First-principles data

ordered Cs1.5Na0.5S (space group Ibam)
functional: strained cells' levels (r²SCAN, without spin-orbit coupling)
electron DP constant: 2.0 eV

CsAgTe3 (space group C2/c)
functional: strained cells' levels (r²SCAN, without spin-orbit coupling)
electron DP constant: 1.3 eV

ordered CdSnAs0.5P1.5 (space group C2)
functional: strained cells' levels (r²SCAN, without spin-orbit coupling)
electron DP constant: 6.1 eV

β-NaGaO2
functional: strained cells' levels (r²SCAN, without spin-orbit coupling)
electron DP constant: 2.2 eV